At the PBEsol level, the (0001) surface of Ag3Te [P63/mmc] (9.5 Å film) shows a surface energy of 0.62 J/m².

According to PET-OMat-S (machine-learned potential), the (101) surface of TiHg [P4/mmm] (14.4 Å film) has a surface energy of 1.08 J/m².

At the LDA (VWN) level, the tetragonal ScNi₅Al₄(110) surface [P4/mmm] (4.1 Å slab) (remark: doubtful: it includes the strain energy of another functional's geometry) shows a surface energy of 1.80 J/m².

At the SevenNet-0 (machine-learned potential) level, the trigonal Cs₂KI₃(101̄0) surface [P3̄m1] (13.6 Å slab) shows a surface energy of 0.13 J/m².

At the r²SCAN+SOC level, the monoclinic LaGa₃(001) surface [C2/m] (13.9 Å slab) (remark: doubtful: it includes the strain energy of another functional's geometry) shows a surface energy of 1.01 J/m².

According to r²SCAN, the rhombohedral VMo₆(101̄1) surface [R3̄m] (3.7 Å slab) has a surface energy of 3.22 J/m².

At the PBEsol level, the tetragonal Ag₂In(001) surface [I4₁/amd] (12.6 Å slab) shows a surface energy of 0.81 J/m².

At the HISS level, the tetragonal BaPtSi₃(100) surface [I4mm] (11.0 Å slab) (remark: doubtful: it includes the strain energy of another functional's geometry) shows a surface energy of 0.90 J/m².